Computed values

compound; system; functional; remark; initial-state O 1s binding energy relative to the average for oxygen in the defect-free film [eV]; initial-state O 1s core-level shift (CLS) from the same atom's binding energy in the pristine structure [eV]
a-InGaZnO4 (low density, 4.75 g/cc); "O atom (bonded to 3 In; 3.35 Å from the defect) at interstitial H (charge -1; as a hydroxyl; nearest metals Zn at 2.5 Å, In at 2.7 Å, In at 2.7 Å, Ga at 2.9 Å and Ga at 3.6 Å)"; r²SCAN; "not checked against measurements; a learned potential made the glass; it may ionize in a larger cell; metals trap two of the electrons, and in HSE06 such forms are almost never as stable as charge +1; without the cell's charged background, about 0.2 eV higher per unit of positive charge; with the core hole its sign may differ"; -0.62; -0.17